Simulation summary

## bare alpha-Al₂O₃ (0001), surface O atom (bonded to 3 Al, and to Sn of the adsorbate; 0.1 Å below the adsorbate-free surface's top heavy atom; one of 3 alike) beside reacted SnCl4 (split into Cl3Sn (on Al and O) and Cl (on Al)), adsorption density 0.73 nm⁻²
r²SCAN ΔSCF on r²SCAN+rVV10 geometries results
remark: its lab check passed, but had no case like this; other products may be lower
O 1s binding energy (referenced to the vacuum level of the adsorbate-free surface, calibrated to one measured line): 536.93 eV
binding energy offset of the oxygen 1s photoemission peak from the substrate's own peak: 1.59 eV
ΔBE_initial(O 1s) vs. substrate peak: 1.75 eV
O 1s core-level shift from the substrate line (final-state part only): -0.16 eV

## a-SiO₂ (4.1 OH/nm²), surface O atom (bonded to H and Si, and to Al of the adsorbate; donating an H bond to O; 0.1 Å below the adsorbate-free surface's top heavy atom) beside intact adsorbed AlMeCl2, adsorption density 0.69 nm⁻²
r²SCAN ΔSCF on r²SCAN+rVV10 geometries results
remark: its lab check passed, but had no case like this; one small patch, and a learned potential made the glass; the surface is metastable, as it has a lower form
O 1s binding energy (referenced to the vacuum level of the adsorbate-free surface, calibrated to one measured line): 539.26 eV
binding energy offset of the oxygen 1s photoemission peak from the substrate's own peak: 1.06 eV
ΔBE_initial(O 1s) vs. substrate peak: 0.90 eV
O 1s core-level shift from the substrate line (final-state part only): 0.16 eV

## hydroxylated monoclinic HfO₂(-111) surface (2.3 terminal OH/nm², 2.3 bridging OH/nm²), O atom (bonded to H and P; donating an H bond to O; O-P 1.56 Å) of intact adsorbed BuPO3H2, adsorption density 0.76 nm⁻²
r²SCAN ΔSCF on r²SCAN+rVV10 geometries results
remark: its lab check passed, but had no case like this; at best metastable, as a reacted form is lower
O 1s binding energy (referenced to the vacuum level of the adsorbate-free surface, calibrated to one measured line): 537.86 eV
binding energy offset of the oxygen 1s photoemission peak from the substrate's own peak: 2.66 eV
ΔBE_initial(O 1s) vs. substrate peak: 1.00 eV
O 1s core-level shift from the substrate line (final-state part only): 1.66 eV